First-principles data

[band alignment in G0W0 (on r2SCAN's bands)] Mg3MoO6 in No. 146, (11-20)-oriented surface (remark: from the mean of two faces 0.3 eV apart; a learned potential puts a cut that couldn't be used 0.39 J/m² lower): G0W0 ionization potential = 8.84 eV, one-shot GW electron affinity at the most stable facet = 4.34 eV
[band alignment in G0W0 (on r2SCAN's bands)] alpha-cesium fluorosulfite, (210)-oriented surface: G0W0 ionization potential = 8.46 eV, one-shot GW electron affinity at the most stable facet = -0.03 eV
[band alignment in G0W0 (on r2SCAN's bands)] beta-LiAsSe2, (010)-oriented surface (remark: a learned potential puts a cut that couldn't be used 0.06 J/m² lower): G0W0 ionization potential = 5.68 eV, one-shot GW electron affinity at the most stable facet = 4.72 eV
[band alignment in G0W0 (on r2SCAN's bands)] Nd5As2O10Cl in C2/m, (001) surface (remark: 4f levels left out): G0W0 ionization potential = 6.94 eV, one-shot GW electron affinity at the most stable facet = 1.59 eV
[band alignment in G0W0 (on r2SCAN's bands)] GaAl2As3 in No. 9, (010)-oriented surface: G0W0 ionization potential = 6.20 eV, one-shot GW electron affinity at the most stable facet = 3.82 eV
[band alignment in G0W0 (on r2SCAN's bands)] CaC2 (calcium carbide) in No. 139, (110)-oriented surface: G0W0 ionization potential = 6.39 eV, one-shot GW electron affinity at the most stable facet = 2.88 eV
[band alignment in G0W0 (on r2SCAN's bands)] NaBC in No. 194, (0001)-oriented surface: G0W0 ionization potential = 3.87 eV, one-shot GW electron affinity at the most stable facet = 1.84 eV
[band alignment in G0W0 (on r2SCAN's bands)] CrVO4-type indium phosphate, (010)-oriented surface: G0W0 ionization potential = 10.81 eV, electron affinity from one-shot GW = 5.09 eV
[band alignment in G0W0 (on r2SCAN's bands)] KAlTe2 in No. 140, (110)-oriented surface (remark: about 2.2 eV more on a face of like energy): G0W0 ionization potential = 4.41 eV, electron affinity from one-shot GW = 1.33 eV, G0W0 driving force for oxygen evolution at pH 7 = -0.85 eV
[band alignment in G0W0 (on r2SCAN's bands)] Ba3Zr2O7 in I4/mmm, (001) surface, atoms: as cut: G0W0 ionization potential = 5.44 eV, electron affinity from one-shot GW = 0.22 eV
[band alignment in G0W0 (on r2SCAN's bands)] CaZn2N2 in No. 164, (0001)-oriented surface: G0W0 ionization potential = 4.71 eV, electron affinity from one-shot GW = 2.70 eV
[band alignment in G0W0 (on r2SCAN's bands)] Ba2AuInO4 in No. 123, (100)-oriented surface: G0W0 ionization potential = 4.09 eV, electron affinity from one-shot GW = 0.86 eV